DFT results

(101)-oriented alpha-cristobalite SiO2 with 4.9 surface NH2 sites per nm², band of the Si-N stretch of NH2 bonded to Si (one mode per cell) at the reacting site before the step N-H* + SiMe3(NMe2) → N-SiMe3* + HNMe2, 1.6 nm² cell by r2SCAN+rVV10 (remark: not checked against measurements; one of several forms of this termination) => out-of-plane IR intensity per cell 54 km/mol